DFT results

With r2SCAN, we obtain for trigonal As2CdLaLi (space group P3m1) (+0.75% (0001) biaxial strain) a mean electron mass of 0.61 electron masses.
With PBEsol, we obtain for trigonal CdHgMg2Te4 (space group P3m1) a mean electron mass of 0.07 electron masses.
With PBEsol, we obtain for KRbCd2Sb2Cl12 (space group C2) (on the lattice of KRbCd2Ir2Cl12) a mean electron mass of 1.41 electron masses.
Calculations on tetragonal Cd2Pb3S5 (space group I4/mmm) ((100) biaxial strain, ε∥ = +1.5%, ε⊥ = 0) with HISS+SOC yield a mean electron mass of 0.22 electron masses.
Calculations on monoclinic FeSbTe (space group P2_1/c) (uniaxially strained by +1.5% along [100]) with PBEsol yield a mean electron mass of 1.69 electron masses.
Calculations on rhombohedral Hf2LiO6Sc (space group R3) with N12-SX yield a mean electron mass of 1.58 electron masses.
Calculations on monoclinic AsFO (space group P2_1) (-1% (010) biaxial strain) with AK13 yield a mean electron mass of 1.42 electron masses.
Calculations on monoclinic C18H8N4O2 (space group C2/m) (uniaxially strained by +2% along [100]) with r2SCAN+D3(BJ) (remark: doubtful) yield a mean electron mass of 1.44 electron masses.
Calculations on cubic Bi4Cu3La3 (space group I-43d) with EV93 (remark: doubtful: the gap is so narrow that the bands may be inverted) yield a mean electron mass of 0.25 electron masses.
With WC, we obtain for tetragonal GeSrTe2 (space group P4/mmm) (remark: doubtful: the result may have an error that comes from the set-up or the analysis) a mean electron mass of 0.13 electron masses.
Calculations on orthorhombic AlB4Sb5 (space group Imm2) with BEEF-vdW (remark: doubtful: the gap is so narrow that the bands may be inverted) yield a mean electron mass of 0.32 electron masses.
Calculations on trigonal Se2Te4W3 (space group P3m1) with r2SCAN+rVV10 yield a mean electron mass of 0.43 electron masses.
Calculations on triclinic C10H6O2 (space group P-1) with r2SCAN+D3(BJ) yield a mean electron mass of 2.15 electron masses.
Calculations on CTe2 (space group P42/mnm) with GLLB-SC yield a mean electron mass of 0.62 electron masses.
With LAK, we obtain for Rb2TiWN4 (space group I-4) (+2% biaxial strain in the (001) plane, other dimensions held) a mean electron mass of 0.54 electron masses.
With rev-vdW-DF2, we obtain for monoclinic Ac4GeI4Si (space group P2/m) (+1.2% (001) biaxial strain) (remark: doubtful) a mean electron mass of 0.35 electron masses.
Calculations on CdInGaGeN4 (space group I-4) (-3% uniaxial strain along [100], other dimensions held) with HSE06 yield a mean electron mass of 0.16 electron masses.
With optB86b-vdW, we obtain for C16H8N2 (space group P-1) a mean electron mass of 2.24 electron masses.
Calculations on rhombohedral ordered ZnS0.5Te0.5 (space group R3m) with PBEsol (remark: doubtful: the gap is so narrow that the bands may be inverted) yield a mean electron mass of 0.10 electron masses.
With PBEsol, we obtain for MgCdZnHgS4 (space group Pmm2) a mean electron mass of 0.14 electron masses.
Calculations on monoclinic LiLu2NbO6 (space group P2_1/c) (-0.8% (010) biaxial strain) with r2SCAN yield a mean electron mass of 1.29 electron masses.
With WC, we obtain for monoclinic C12H30I4N2 (space group C2/m) (at 1.5 GPa) a mean electron mass of 1.56 electron masses.
Calculations on trigonal CdSe4Te2Zn5 (space group P31m) ((0001) biaxial strain, ε∥ = +1.6%, ε⊥ = 0) with r2SCAN yield a mean electron mass of 0.12 electron masses.
Calculations on monoclinic BePb3SSe3 (space group Cm) with HISS yield a mean electron mass of 0.40 electron masses.
Calculations on trigonal BeHgMgS3 (space group P3m1) with PBEsol yield a mean electron mass of 0.19 electron masses.
With PBEsol, we obtain for tetragonal BGaN2 (space group P-4m2) a mean electron mass of 0.46 electron masses.
Calculations on rhombohedral ordered Cd0.375Zn0.625Te (space group R3m) with PBEsol yield a mean electron mass of 0.07 electron masses.
With HSE06, we obtain for rhombohedral AuCa2ClO2 (space group R-3m) (-1% (0001) biaxial strain) a mean electron mass of 0.52 electron masses.
With HSE06, we obtain for rhombohedral C2CaO6Sn (space group R-3) (-1.5% (0001) biaxial strain) a mean electron mass of 1.08 electron masses.
With PBEsol, we obtain for monoclinic ordered CdS0.75Te0.25 (space group Pm) a mean electron mass of 0.09 electron masses.
With r2SCAN, we obtain for C6H17SbN2O5 (space group P-1) a mean electron mass of 1.17 electron masses.
With r2SCAN, we obtain for tetragonal C8H32N4O16P4 (space group I-4) (at 1 GPa) a mean electron mass of 1.09 electron masses.